Computed values

Compound & Symmetry & System & Theory & Result \\
\hline
Ga5N3As2 & R3m & on the lattice of Ga5N3P2 & r2SCAN+SOC & density of states within about 0.2 eV of the Fermi energy 0.046 states/eV per atom \\
YZrInGa & P4mm & - & HISS & density of states within about 0.2 eV of the Fermi energy 0.618 states/eV per atom \\
HfRu$_2$Cd & P4/mmm & - & DFT (PBEsol) & density of states within about 0.2 eV of the Fermi energy 1.050 states/eV per atom; ⟨v$_F$⟩ 2.949 10⁵ m/s; near-E$_F$ spin polarization -20.38 %; Voigt–Reuss–Hill shear modulus 79.40 GPa; aggregate Young's modulus Y (VRH) 209.9 GPa; elastic tensor component C$_{11}$ 311.6 GPa \\
RhSn$_2$ & I4/mcm & +1% (001) biaxial strain & DFT (r2SCAN) & density of states within about 0.2 eV of the Fermi energy 0.376 states/eV per atom; E$_{strained}$ − E$_{unstrained}$ 2.734 meV/atom; direction-averaged in-plane stress σ$_{ip}$ (positive for tension) 2.326 GPa \\
BaLaIr & P3m1 & - & DFT (r2SCAN) & density of states within about 0.2 eV of the Fermi energy 0.513 states/eV per atom; ⟨v$_F$⟩ 3.951 10⁵ m/s; direction-averaged ω$_p$ 2.657 eV; intraband plasma frequency ω$_p$ (E ∥ ab) 2.822 eV; Drude plasma energy ħω_p along the c axis 2.291 eV; ρ × λ (directional average) 33.44 10⁻¹⁶ Ω m² \\
PtCoNi$_2$Si$_2$ & P4mm & - & optB88-vdW & density of states within about 0.2 eV of the Fermi energy 0.553 states/eV per atom \\
NiAs-type AlAs & P6$_3$/mmc & - & r2SCAN+D3(BJ) & density of states within about 0.2 eV of the Fermi energy 0.155 states/eV per atom; ⟨v$_F$⟩ 7.169 10⁵ m/s \\
La2PdZn & Amm2 & - & HSEsol & density of states within about 0.2 eV of the Fermi energy 0.885 states/eV per atom; ⟨v$_F$⟩ 2.701 10⁵ m/s \\
Nb2V3Al & R-3m & +2.4% biaxial strain in the (11-20) plane & DFT (LDA) & density of states within about 0.2 eV of the Fermi energy 1.055 states/eV per atom \\
TaPt$_5$ & C2/m & - & optB86b-vdW & density of states within about 0.2 eV of the Fermi energy 0.672 states/eV per atom \\
MnRh2Al3 & P4/mmm & -1.5% biaxial strain in the (001) plane & DFT (PBEsol) & density of states within about 0.2 eV of the Fermi energy 0.470 states/eV per atom; near-E$_F$ spin polarization -41.73 %; largest local spin magnetic moment μ$_{spin}$ 1.799 μ_B; E$_{strained}$ − E$_{unstrained}$ 5.779 meV/atom; direction-averaged in-plane stress σ$_{ip}$ (positive for tension) -4.838 GPa \\
NbAl$_3$ & Pm-3m & - & AM05 & density of states within about 0.2 eV of the Fermi energy 0.546 states/eV per atom; ⟨v$_F$⟩ 5.311 10⁵ m/s \\